Computed values

Q: What does HSE06 ΔSCF on r2SCAN geometries give for the Oᵢ–Hf_Y complex in cubic yttria (charge +1, on the Y site with 6 O at 2.25 to 2.33 Å, atom: Y with 7 O at 2.24 to 2.51 Å, 2.5 Å from the defect) (remark: such values missed their lab check, which had only other elements)?
A: The yttrium 3d core-electron binding energy minus its value at the same site in the defect-free lattice is 0.63 eV and the Y 3d binding energy minus its site-averaged value in the defect-free lattice is 0.60 eV.